monoclinic Pb₂Sn₂Se₃Te₃ (Cm) | rVV10 | ⟨dNN⟩ (Sn site, 5-fold coordination) 2.946 Å
trigonal ScYAlN₃ (P3m1) | rev-vdW-DF2 | directionally averaged hole effective mass (harmonic mean) 1.969 m₀